* zirconium nitride (Fm-3m), randomly distributed substitutional Al on Zr sites, defect-to-lattice-site ratio 2.9:100, corresponding to 6% of the zirconium positions: PBEsol shortest distance from Al to the nearest Al 3.04 Å, shortest distance from Al to the nearest Zr 3.12 Å, shortest distance from Al to the nearest N 2.04 Å, shortest distance from Zr to the nearest Zr 3.17 Å, shortest distance from Zr to the nearest N 2.24 Å, shortest distance from N to the nearest N 2.87 Å
* reaction HCl* → Cl* + H* on Si-terminated tetragonal MoSi2(112) precovered with 4.8 Si per nm², surface cell area 1.24 nm²: optB88-vdW//rev-vdW-DF2 (remark: not checked against measurements; an adsorbed state may be short-lived) reaction energy (each species adsorbed separately) -1.66 eV
* bare Ru(0001), reaction HfI4 → HfI3* + I* at a full inhibitor layer of trimethoxy(propyl)silane (bound by Si(nPr)(OMe)3 → SiC6H15O3* + ½ H2; 1.9 per nm²), 1.57 nm² cell: r²SCAN+rVV10 (remark: not checked against measurements; the inhibitors move aside, over an unknown barrier; the top may be a constrained point on the way into the layer) transition-state energy (relative to the separated reactants) -0.90 eV, shift of the transition-state energy by the inhibitor (inhibited less uninhibited surface, each at its best site) 4.68 eV
* reaction Fe(CO)2(NO)(g) + e⁻ → Fe(CO)2⁺(g) + NO(g) + 2e⁻: PBE0-D3(BJ)//ωB97X-D3(BJ) (remark: not checked against measurements) thermochemical threshold energy at 0 K 8.63 eV
* aluminum arsenide (F-43m), stretched along [100], otherwise unconstrained: r2SCAN volume change (at 30% tensile strain) 17.6 %, volume change (at 32.5% tensile strain) 19.1 %, volume change (at 35% tensile strain) 19.8 %, volume change (at 37.5% tensile strain) 19.8 %
* scission of the Si-N bond of Si(OH)2F-NHSiH3 (a Si3N4 model cluster) by OH⁻ in aqueous solution, explicit solvation by 3 further H2O, 1 mol dm⁻³ etchant, by an associative mechanism: PBE0-D3(BJ)/SMD//B3LYP-D4 (remark: this method missed its lab check) Gibbs energy of the reactant complex relative to the separated reactants (25 °C) -22.2 kJ/mol, Gibbs energy of the first transition state relative to the separated reactants (Si-O forms and 2 H transfers, 25 °C) 32.6 kJ/mol, Gibbs energy of the first intermediate relative to the separated reactants (adduct, 25 °C) -14.9 kJ/mol, Gibbs energy of the second transition state relative to the separated reactants (H transfer, 25 °C) 14.8 kJ/mol, Gibbs energy of the second intermediate relative to the separated reactants (adduct, 25 °C) 12.2 kJ/mol, Gibbs energy of the third intermediate relative to the separated reactants (adduct, 25 °C) -4.6 kJ/mol
* SiH3Br* → SiH2Br* + H* on the Si-terminated tetragonal WSi2(112) surface: optB88-vdW//rev-vdW-DF2 (remark: the same calculation in rev-vdW-DF2 missed its lab check) activation barrier from the adsorbed reactant 0.55 eV, energy of the transition state relative to the gas-phase reactant 0.10 eV
* near-interface regular oxygen atom, a-Al2O3 on a-InGa3Zn2O8, 0.4 Å into the amorphous Al2O3 from interface 2, total charge +1, reaction: O-H → H on another O, sought towards the channel's middle: r2SCAN (remark: one path at one site in one model; the start is hardly a minimum; not checked against measurements) forward barrier 0.00 eV, reaction energy (final less initial state) -0.90 eV
* the reaction SiI3OCH(CH3)2* → SiI2OCH(CH3)2* + I* on Si-terminated C54-TiSi2(111): harmonic transition-state theory on optB88-vdW//rev-vdW-DF2 (remark: the same calculation in rev-vdW-DF2 missed its lab check on barriers) log10 of the forward rate constant in s⁻¹ (200 °C) 10.1, log10 of the forward rate constant in s⁻¹ (300 °C) 10.5, log10 of the forward rate constant in s⁻¹ (400 °C) 10.8, log10 of the backward rate constant in s⁻¹ (300 °C, per site at unit coverages) 0.2, log10 of the reaction probability per collision from the gas (300 °C) -0.2
* clean (111) surface of copper, inhibitor layer of imidazole (bound by imidazole → C3H3N2* + ½ H2), supercell area 1.48 nm², surface density 0.7 molecules per nm²: r²SCAN+rVV10 mean length of the C-Cu bonds to the surface 2.04 Å, mean length of the N-Cu bonds to the surface 1.97 Å, mean Bader charge of a molecule's largest adsorbed fragment -0.36 e, change in the cell's dipole moment from the uninhibited surface (positive if its positive end points outward) 0.71 e Å
* OH-terminated amorphous Ta2O5 (4.7 OH nm⁻²), reaction Hf(NMe2)4 → Hf(NMe2)3* + NMe2* (Hf(NMe2)4 = tetrakis(dimethylamido)hafnium), 1.27 nm² supercell: r²SCAN+rVV10 (remark: one patch of a glass that a learned potential made; the slab has a lower form) length of the new Hf-O bond in the product 2.09 Å, length of the new N-Ta bond in the product 1.99 Å
* the reaction SiF2CH3* → SiFCH3* + F* on Ir(111): harmonic transition-state theory on RPBE//rev-vdW-DF2 log10 of the forward rate constant in s⁻¹ (200 °C) -3.5, log10 of the forward rate constant in s⁻¹ (300 °C) -0.7, log10 of the forward rate constant in s⁻¹ (400 °C) 1.3, log10 of the backward rate constant in s⁻¹ (300 °C, per site at unit coverages) 8.8
* initially unpassivated, dimerized germanium (100) in the buckled p(2×2) structure, after adsorbing 1.6 nitrogen atoms per nm², reaction 1/2 N2(g) → N(surface), 1.28 nm² surface cell: RPBE//r²SCAN+rVV10 (remark: r2SCAN+rVV10 missed its lab check on metals; a rebuilt layer, which a real surface needn't reach) mean reaction energy (from zero up to this coverage) 0.59 eV
* fluorosilicate glass (SiOF) with 7% F (modelled as Si36F8O68), reaction Si-F + NH3 → Si-NH2 + HF of one molecule with one Si-F bond, at one 1.58 Å bond picked for a low product, with the attacked Si bonded to 1 F and 3 O, and the leaving F to 1 Si: PBE0-D3(BJ) on r²SCAN+rVV10 geometries (remark: the glass is a bond-switching model) computed gap of the cell at Γ (before the molecule comes) 8.41 eV, computed gap of the cell at Γ (with the molecule beside it, before it reacts) 7.91 eV, computed gap of the cell at Γ (at the transition state) 7.90 eV, computed gap of the cell at Γ (in the product) 6.88 eV
* sliding parallel H-MoTe2 bilayer (initial stacking AbA BcB, final stacking AbA CaC), biaxially strained by -4%, stacking written from the bottom layer up, anion sites capitalized: LDA (remark: not checked against measurements) energy of a shear domain wall (Frenkel-Kontorova model) 1.091 eV/nm, energy of a tensile domain wall (Frenkel-Kontorova model) 1.716 eV/nm, width of a tensile domain wall (Frenkel-Kontorova model) 6.10 nm
* amorphous InGaZnO4 quenched at 3 K/ps, O atom (bonded to 4 In; 2.64 Å from the defect) at interstitial H (charge -1; as H on metal; nearest metals In at 1.8 Å, Ga at 2.1 Å, Ga at 2.6 Å, Ga at 2.8 Å and Ga at 2.8 Å): r2SCAN (remark: not checked against measurements; a learned potential made the glass; usually not the lowest form at this charge; includes a lasting rearrangement of the glass; without the cell's charged background, about 0.2 eV higher per unit of positive charge; with the core hole its sign may differ) initial-state O 1s binding-energy shift (relative to its element's mean in the defect-free film) 0.46 eV, initial-state O 1s binding-energy shift (relative to the same atom without the defect) -0.31 eV
* AlCl3 adsorbed on β-Si3N4(0001) with 6.0 Si-H and 6.0 NH per nm², coverage 0.67 per nm², intact: r²SCAN+rVV10 shortest bond from adsorbate Al to surface N 2.03 Å, shortest hydrogen bond (N-H···Cl, from the surface's H to the acceptor) 2.51 Å, largest change in Al-Cl bond length on adsorption 0.066 Å
* RhAl (CsCl prototype), Σ5 (310)[001] symmetric tilt GB, Rh on Al site, occupying an Al lattice site 1.9 Å away from the interface plane, one antisite in 0.84 nm²: r2SCAN (remark: not checked against measurements) segregation energy from a substitutional site in bulk RhAl (negative if bound) -0.28 eV
* cleavage of the W–O bond by aqueous OH⁻ in the WO2(OH)-OWO2OH cluster model of WO3, 6 more waters included explicitly, 1 mol dm⁻³ etchant, proceeds by hydrolysis: r²SCAN-D4/SMD//B3LYP-D4 (remark: this method missed its lab check; includes the metal's uptake of water; the metal may hold too few waters; forms with a further bridge, which can be much lower, were left out) Gibbs energy of the reactant complex relative to the separated reactants (25 °C) -110.9 kJ/mol, Gibbs energy of the transition state relative to the separated reactants (W-O breaks, 25 °C) -95.4 kJ/mol, Gibbs energy of the product complex relative to the separated reactants (25 °C) -107.1 kJ/mol
* surface reaction Mo(C6H6)2(ads) → Mo(C6H6)(ads) + C6H6(ads) on NH-covered Mo(110) (4.6 NH per nm²), surface cell area 1.75 nm²: optB88-vdW//rev-vdW-DF2 (remark: the same calculation in rev-vdW-DF2 missed its lab check on clean surfaces' barriers; any barrier to entering the layer is left out; the saddle is mainly another motion than the bond's breaking) energy of the transition state relative to the gas-phase reactant -0.24 eV
* one Hf atom on substrate-free monolayer 1H-MoSe2 with one vacant Mo site: r²SCAN+rVV10 (remark: this method missed its lab check) binding energy (at its deepest site, against the free atom, positive if bound) 13.40 eV, energy relative to the free atom (at the transition state for passing through) -6.69 eV, energy relative to bulk Hf (at its deepest site) -6.71 eV, energy relative to bulk Hf (at the transition state for passing through) 0.00 eV, energy relative to an adatom on the pristine sheet (at its deepest site) -11.08 eV, energy relative to an adatom on the pristine sheet (at the transition state for passing through) -4.37 eV
* gaseous SiH2(OEt), name: ethoxodihydridosilicon: binary-encounter-Bethe (BEB) theory on Hartree-Fock orbitals with an ωB97M-V threshold (remark: not checked against measurements) total electron-impact ionization cross section at 50 eV 9.91 Å², total electron-impact ionization cross section at 70 eV 10.5 Å², total electron-impact ionization cross section at 100 eV 10.3 Å², total electron-impact ionization cross section at 200 eV 8.13 Å², total electron-impact ionization cross section at 500 eV 4.77 Å², total electron-impact ionization cross section at 1000 eV 2.89 Å²
* adsorbate-free CoSi2(111) cut to expose an intact Si-Co-Si sandwich layer, C atom (bonded to 3 H and Al, and to Co of the surface) of intact adsorbed AlMe3, surface concentration Γ = 0.91 nm⁻²: PBEsol ΔSCF on r²SCAN+rVV10 geometries (remark: not checked against measurements; at best metastable, as a reacted form is lower) core-level C 1s binding-energy shift (relative to C bonded to 3 H and Al in gaseous AlMe3, after adding the adsorbate-free surface's work function) -0.45 eV
* NH2-terminated α-cristobalite SiO2(101) (4.9 NH2/nm²), band of the rock of CH3 bonded to Si (mixed with the antisymmetric Si-C stretch of CH3 bonded to Si; the 3rd highest in wavenumber of 3 such; 2 modes per cell) at the reacting site after the step N-H* + SiMe3(NMe2) → N-SiMe3* + HNMe2, cell area 1.6 nm²: PBEsol (remark: not checked against measurements; one of several forms of this termination; the product may have lower forms) infrared intensity (per cell, field normal to the surface) 0.4 km/mol